DFT results

Formula; Theory; Remark; Energy relative to the Ama2 phase [meV atom⁻¹]
B2 W0.5Mo0.5; WC; doubtful: it includes the strain energy of another functional's geometry; -101.1